Li2AgInCl6 [R3], neutral V_Li center (site 1 of 2), 30 atoms per supercell by PBEsol => net spin moment of the cell 0.928 μB, largest spin moment on one atom 0.256 μB